KLaSn2O6 (P4/mmm), at 5 GPa; DFT-PBEsol; calculated energy band gap: 1.84 eV